Computed values

amorphous InGaZnO4, In atom (neighbours O at 2.13, 2.13, 2.21, 2.21 and 2.26 Å; nearest metal Zn at 3.11 Å; 4.39 Å from the defect) at an O vacancy holding two H (charge +1; as H2; the missing O was bonded to 2 In and 1 Ga; nearest metals In at 2.1 Å, Ga at 2.3 Å, In at 3.0 Å, Ga at 3.7 Å and Ga at 3.8 Å) | DFT (r2SCAN) (remark: not checked against measurements; a learned potential made the glass; it may ionize in a larger cell; this method's Ga and In couplings were 30 to 70% too small in two measured radicals; the isotropic part lacks core polarization; this form is never the stable one in HSE06) | isotropic hyperfine parameter a for In-115: 135 MHz | weakest principal hyperfine coupling to the indium-115 nucleus: 135 MHz | ¹¹⁵In hyperfine coupling tensor principal component (intermediate in magnitude): 135 MHz | largest-magnitude principal value of the ¹¹⁵In hyperfine tensor: 136 MHz